Calculated properties

Formula; Space group; System; Functional; Computed band gap [eV]
Pt2Ni; Cmcm; on the lattice of Ir2Ni; PBEsol; 0.00
Cd₂MoN₄W; P6̄m2; -; rSCAN; 0.00
CoPtNi2Si4; Amm2; Amm2 order with 60% unlike pairs; HISS; 0.00
CoGeMnPt; F4̄3m; -; r²SCAN; 0.00
GeHfTa; I4/mmm; -; LDA; 0.00
NiPdIn2; Pmm2; -1% biaxial strain in the (001) plane; HSE06; 0.00
GeIBr2; C2/m; -; r²SCAN+D3(BJ); 2.43
MgSnAs2O8; C2/m; on the lattice of MgSnP2O8; HSE06; 3.91
GaB3NPAs2; Cm; -; MGGAC; 1.10
C₉Cl₅N; P1̄; -; r²SCAN; 2.76
Sc2Ti3N4; P-3m1; -; r²SCAN; 0.00
La₂O₄Pb; Fd3̄m; -; DD-RSH-CAM; 4.51